Computed values

## RuNiCo4 (C2/m), on the lattice of RuIrCo4
DFT (PBEsol) results
electronic density of states near the Fermi level (within about 0.2 eV): 1.487 states/eV per atom
electron spin polarization in an energy window around E_F: -55.72 %
maximum local spin moment: 1.951 μB

## La2PdHgSb2O2 (No. 115)
MACE-MPA-0 (machine-learned potential) results
remark: without LO-TO splitting
ω_max(Γ): 357 1/cm

## ZrMn2Pd9 (P4/mmm)
r2SCAN meta-GGA results
electronic density of states near the Fermi level (within about 0.4 eV): 0.628 states/eV per atom
electron spin polarization in an energy window around E_F: -9.29 %
maximum local spin moment: 4.204 μB

## Zn3Sn2Se2Te3 (No. 12)
PET-OMat-S (machine-learned potential) results
enthalpy of formation: -0.29 eV per atom

## InAlB2P4 (No. 156), -4.5% biaxial strain in the (0001) plane
DFT (PBEsol) results
atomic volume: 15.7 A^3/atom

## BaSrRh2O6 (P3m1), +1.2% biaxial strain in the (0001) plane
r2SCAN meta-GGA results
strain perpendicular to the (0001) plane: -0.176 %

## C10H6B2F4N4 (No. 12), at 2 GPa
rVV10 results
average electron effective mass: 3.50 m0

## NbAu2 (P6/mmm)
MACE-MPA-0 (machine-learned potential) results
Voigt–Reuss–Hill shear modulus: 62.31 GPa
modulus of elasticity (Hill average): 168.9 GPa
elastic stiffness constant C11: 298.5 GPa
elastic stiffness constant C12: 168.8 GPa
elastic stiffness constant C13: 108.5 GPa
elastic stiffness constant C33: 378.1 GPa